Computed values

AlBr2Cl adsorbed on Al-terminated Al3Ta(110) was studied in r2SCAN+rVV10//rev-vdW-DF2 (remark: the same calculation in rev-vdW-DF2 missed its lab check on binding energies), where its ΔG_ads (harmonic approximation, 200 °C, 10 Pa) equals -1.17 eV, its ΔG_ads (harmonic approximation, 300 °C, 10 Pa) equals -0.91 eV and its ΔG_ads (harmonic approximation, 400 °C, 10 Pa) equals -0.64 eV.
The (O_i + Vac_Si) complex in beta-Si3N4 (charge -3, spin 1/2, about Cs symmetry, nucleus: N with 2 Si at 1.61 to 1.62 Å, 2.71 Å from the atom with the most spin, mean of 2 alike) was studied in PBEsol on HSE06 geometries, where its isotropic ¹⁴N hfcc equals 2.88 MHz, its dipolar hyperfine coupling T of ¹⁴N (A∥ = A_iso + 2T) equals 1.59 MHz, its ¹⁴N nuclear quadrupole coupling constant equals 0.86 MHz and its spin-up minus spin-down electron count in the atom's Voronoi cell equals 0.030 electrons.